Calculated properties

- CsLiTe [#187]: HSE06 calculated direct band gap 2.745 eV
- GeSb2S4 [R-3m], -1% biaxial strain in the (0001) plane: HSE06 calculated direct band gap 0.773 eV
- AlBN₂ [#156], +1% biaxial strain parallel to (0001), zero out-of-plane strain: HSEsol calculated direct band gap 6.339 eV
- SiSSe [#46], +1% (010) biaxial strain: B1WC calculated direct band gap 3.840 eV
- BaWS₄ [#141]: vdW-DF3-opt1 calculated direct band gap 1.372 eV
- Rb5NaO2Te [P4/mmm]: mBEEF calculated direct band gap 0.880 eV
- CsLi₂SeCl [#107]: LAK calculated direct band gap 3.991 eV
- GaOF [R3m], at 6 GPa: HSE06+D3 calculated direct band gap 5.635 eV
- As₂S₂Se [#160], same cell size and shape as Sb₂S₂Se: M08-SO calculated direct band gap 3.267 eV
- NaLiSe [P4/nmm]: revPBE0 calculated direct band gap 4.272 eV
- LiHfRhSn [#216]: DD-r²SCANH calculated direct band gap 2.287 eV
- Ca₂CdIBr₅ [#8], [010] axis strained uniaxially by -1.2%: vdW-DF-C09 calculated direct band gap 2.875 eV